DFT results

According to r2SCAN meta-GGA, monoclinic AlMg$_{11}$Sr (C2/m, no. 12) has an interband contribution to ε$_2$ at 3 eV of 4.3 and an interband contribution to ε$_2$ at 5 eV of 1.0.
According to r2SCAN meta-GGA, TiV (P4/nmm) has an interband contribution to ε$_2$ at 3 eV of 20 and an interband contribution to ε$_2$ at 5 eV of 7.6.